First-principles data

r²SCAN+rVV10 predicts that WC-type molybdenum monocarbide has an average DOS within approximately ±0.2 eV of the Fermi level of 0.196 states/eV per atom and an average Fermi velocity of 5.824 10⁵ m/s.

TASK predicts that Sn2WMoS8 (P3m1) (remark: doubtful: so small a gap may close between the k-points) has an absorption edge at α = 10 μm⁻¹ of 2.015 eV, a reflectance (589 nm) of 33.79 %, a refractive index at 589 nm of 3.685, a k at 589 nm of 0.560, a refractive index at 193 nm of 2.600 and a k at 193 nm of 2.039.

rVV10 gives CH₇P₇O₄ (Pc) a calculated direct gap E_g,dir of 1.502 eV.

LAK gives Ra₂SH₂ (I4/mmm) a median ħω of optical transitions of 6.723 eV.